Simulation summary

HSE03 run on Zr2Hf4Se11S, two-dimensional structure finished: ionization potential = 5.93 eV
GGA-PBE run on W2AlSi3 [P4mm], (110) surface, 4.6 Å film finished: specific surface energy = 2.07 J/m2
r²SCAN run on Al2NP [P3m1], (11-20) facet, 5.2 Å thick layer finished: specific surface energy = 0.79 J/m2
GGA-PBEsol run on CoFeAs2 [Pmn2_1], (010) facet, 10.4 Å thick layer (remark: doubtful) finished: average nearest-neighbor distance ⟨d_NN⟩ = 2.310 Å, film thickness t from the outermost nuclear positions = 9.811 Å, shortest interatomic distance d_min = 2.290 Å